aqueous [Sr(H2PO4)(H2O)7]⁺, square antiprismatic, singlet, ligand bound by 1 phosphoryl O, protonated at phosphoryl O ×2; ligand, in any protonation state: phosphate by B3LYP-D4/C-PCM with no outer waters → highest vibrational wavenumber in the harmonic approximation 3850 1/cm
[VF(OH)(H$_2$O)$_4$]⁺ cation in water, octahedral structure, 2S + 1 = 3 by B3LYP-D4/C-PCM with no outer waters → highest vibrational wavenumber in the harmonic approximation 3820 1/cm
[Cu(H$_2$NSO$_3$)(H$_2$O)$_3$] in water, roughly tetrahedral, singlet, ligand bound by 1 amide N; ligand, in any protonation state: sulfamate by B3LYP-D4/C-PCM with no outer waters → highest vibrational wavenumber in the harmonic approximation 3824 1/cm
[MoF$_4$(H$_2$O)$_2$] in water, octahedral structure, 2S + 1 = 3 by B3LYP-D4/C-PCM with no outer waters (remark: a structure keeps a stray imaginary mode) → highest vibrational wavenumber in the harmonic approximation 3777 1/cm
[AuCl$_3$]²⁻ dissolved in water, trigonal planar, singlet by B3LYP-D4/C-PCM with no outer waters → highest vibrational wavenumber in the harmonic approximation 217 1/cm
[Si(C$_7$H$_5$O$_3$)(OH)$_3$] in water, tetrahedral, singlet, ligand bound by 1 carboxyl O, protonated at phenolic O; ligand, in any protonation state: salicylate by B3LYP-D4/C-PCM with no outer waters → highest vibrational wavenumber in the harmonic approximation 3809 1/cm
[Al(C$_2$O$_4$)(OH)(H$_2$O)$_3$] in water, octahedral, singlet, ligand bound by 2 carboxyl O; ligand, in any protonation state: oxalate by B3LYP-D4/C-PCM with no outer waters → highest vibrational wavenumber in the harmonic approximation 3851 1/cm
[Nb(C$_4$H$_4$O$_6$)(OH)$_3$(H$_2$O)] in water, distorted octahedral, singlet, ligand bound by 1 alcohol O and 1 carboxyl O, protonated at alcohol O and carboxyl O; ligand, in any protonation state: L-tartrate by B3LYP-D4/C-PCM with no outer waters → highest vibrational wavenumber in the harmonic approximation 3803 1/cm
aqueous [Hf(C6H4O2)(OH)2(H2O)2], distorted octahedral, singlet, ligand bound by 2 phenolic O; ligand, in any protonation state: catecholate by B3LYP-D4/C-PCM with no outer waters → highest vibrational wavenumber in the harmonic approximation 3855 1/cm
[MoO$_3$(C$_2$H$_3$O$_2$)]⁻(aq), tetrahedral, singlet, ligand bound by 1 carboxyl O; ligand, in any protonation state: acetate by B3LYP-D4/C-PCM with no outer waters → highest vibrational wavenumber in the harmonic approximation 3174 1/cm
Pb(C$_2$H$_3$N$_3$)(H$_2$O)$_5$²⁺ (aq), distorted pentagonal pyramidal, singlet, ligand bound by 1 ring N, protonated at ring N; ligand, in any protonation state: 1,2,4-triazole by B3LYP-D4/C-PCM with no outer waters → highest vibrational wavenumber in the harmonic approximation 3838 1/cm
[W(OH)2(H2O)4]²⁺ in aqueous solution, octahedrally coordinated, triplet spin state by B3LYP-D4/C-PCM with no outer waters → highest vibrational wavenumber in the harmonic approximation 3797 1/cm
Ni(C$_2$H$_6$O$_2$)(H$_2$O)$_4$²⁺ (aq), octahedral, triplet, ligand bound by 2 alcohol OH, protonated at coordinated alcohol O ×2; ligand, in any protonation state: ethylene glycol by B3LYP-D4/C-PCM with no outer waters → highest vibrational wavenumber in the harmonic approximation 3820 1/cm
Ti(C$_5$H$_7$O$_2$)(OH)(H$_2$O)$_3$²⁺ (aq), octahedral, singlet, ligand bound by 2 carbonyl O; ligand, in any protonation state: acetylacetonate by B3LYP-D4/C-PCM with no outer waters → highest vibrational wavenumber in the harmonic approximation 3805 1/cm
[CoF$_3$(H$_2$O)$_3$] in water, octahedral, S = 0 by B3LYP-D4/C-PCM with no outer waters → highest vibrational wavenumber in the harmonic approximation 3787 1/cm
aqueous [MoO3(C6H5O)(OH)]²⁻, trigonal bipyramidal, singlet, ligand bound by 1 phenolic O; ligand, in any protonation state: phenolate by B3LYP-D4/C-PCM with no outer waters → highest vibrational wavenumber in the harmonic approximation 3791 1/cm
[RuOF$_5$]⁻(aq), octahedral, S = 0 by B3LYP-D4/C-PCM with no outer waters (remark: a closed shell was kept, though an open one is lower) → highest vibrational wavenumber in the harmonic approximation 1047 1/cm
[Mg(C$_6$H$_5$O$_7$)(H$_2$O)$_3$]⁻(aq), octahedral, singlet, ligand bound by 1 alcohol OH and 2 carboxyl O, protonated at coordinated alcohol O; ligand, in any protonation state: citrate by B3LYP-D4/C-PCM with no outer waters → highest vibrational wavenumber in the harmonic approximation 3840 1/cm
[TiO(C$_2$H$_3$O$_2$)(OH)$_2$(H$_2$O)$_2$]⁻(aq), distorted octahedral, singlet, ligand bound by 1 carboxyl O; ligand, in any protonation state: acetate by B3LYP-D4/C-PCM with no outer waters → highest vibrational wavenumber in the harmonic approximation 3820 1/cm
aqueous [Ge(H3SiO4)(OH)3], tetrahedral, singlet, ligand bound by 1 O, protonated at O ×3; ligand, in any protonation state: silicate by B3LYP-D4/C-PCM with no outer waters → highest vibrational wavenumber in the harmonic approximation 3812 1/cm
aqueous [Zn(C2H4NO2)2(H2O)2], octahedral, singlet, ligand bound by 2 amine N and 2 carboxyl O; ligand, in any protonation state: glycinate by B3LYP-D4/C-PCM with no outer waters → highest vibrational wavenumber in the harmonic approximation 3833 1/cm
FeCl(H$_2$O)$_5$²⁺ (aq), octahedral, S = 5/2 by B3LYP-D4/C-PCM with no outer waters → highest vibrational wavenumber in the harmonic approximation 3800 1/cm
Cd(NH$_2$OH)(H$_2$O)$_5$²⁺ (aq), octahedral, singlet, ligand bound by 1 amine N, protonated at O on N; ligand, in any protonation state: hydroxylamine by B3LYP-D4/C-PCM with no outer waters → highest vibrational wavenumber in the harmonic approximation 3826 1/cm
[SbF(OH)$_4$]²⁻ dissolved in water, distorted square-based pyramidal, singlet spin state by B3LYP-D4/C-PCM with no outer waters → highest vibrational wavenumber in the harmonic approximation 3783 1/cm